compound  symmetry  case  method  remark  result
Cs4MnAs2S8  P-1  (001) surface, ending in Cs over MnS, from the bulk band edges  HSE06  -  ionization energy 4.55 eV
alpha-Mg<sub>2</sub>SiO<sub>4</sub>(100)  -  outermost layer Mg, subsurface 2 O  r²SCAN  -  outer atoms move out from slab middle (Mg) -0.40 Å
zinc-blende GeSi  F-43m  Si vacancy, in the growth that favours it most  r2SCAN with HSE06 band edges  -  formation energy with Fermi level at valence band top (charge -1) 3.48 eV; formation energy with Fermi level at valence band top (charge -2) 4.07 eV; formation energy with Fermi level at valence band top (charge -3) 5.30 eV; formation energy with Fermi level at valence band top (charge -4) 7.18 eV
rock salt SrTe  -  Schottky reaction creating one anion and one cation vacancy  HSE06  not checked against measurements  formation energy (far apart and fully charged) 4.58 eV
platinum scandium oxide (Pt<sub>2</sub>Sc<sub>2</sub>O<sub>7</sub>)  Fd-3m  neutral O monovacancy (V<sub>O</sub>), Wyckoff site 48f, x = 0.35, y = 0.12, z = 0.12, O-rich chemical potential  r²SCAN  -  defect formation energy 2.56 eV
GeSi<sub>2</sub>As<sub>3</sub>  C2/m  N incorporated on the As sublattice (N<sub>As</sub>), Wyckoff position 4i (0.33, 0, 0.33), at the chemical potential limit that most favours the defect  r2SCAN+rVV10 with HSE06 band edges  -  formation energy with Fermi level in mid gap 1.80 eV
α-MoO<sub>3</sub>  -  S incorporated on the O sublattice (S<sub>O</sub>), 4c position, (x, y, z) = (0.23, 0.25, 0.03)  HSE06  further charges may be stable  emission width at 300 K (hole capture at charge +3) 0.61 eV
iridarsenite (IrAs<sub>2</sub>)  -  (010) surface plane, outermost layer As, subsurface Ir  r²SCAN  -  filled surface states above valence top 0.50 eV; empty surface states below conduction bottom 0.25 eV; tensile surface stress averaged over directions 0.3 N/m
α-CaSiO<sub>3</sub>  C2/c  Li incorporated on the Ca sublattice (Li<sub>Ca</sub>), 4e Wyckoff site, (x, y, z) = (0, 0.66, 0.25)  r2SCAN with HSE06 band edges  further charges may be stable  zero phonon line (electron capture at charge 0) 4.76 eV; relaxation energy (electron capture at charge 0) 1.68 eV; mean phonon energy (electron capture at charge 0) 73 meV; classical barrier to nonradiative capture (electron capture at charge 0) 1.40 eV; emission peak if radiative (electron capture at charge 0) 3.08 eV; emission width at 300 K (electron capture at charge 0) 0.87 eV
La2NiAl4Ge2  I4/mmm  (101) surface, ending in Al over Ge  r²SCAN  -  work function 3.49 eV
ordered Sr<sub>0.5</sub>Ca<sub>0.5</sub>F<sub>2</sub>(01-12)  R-3m  outermost layer 2 F, subsurface SrCa, from the bulk band edges  HSE06  -  ionization energy 9.29 eV
Ba<sub>5</sub>Ag<sub>2</sub> intermetallic  C2/c  (001) surface plane, outermost layer BaAg, subsurface Ba  r²SCAN  -  tensile surface stress averaged over directions 0.3 N/m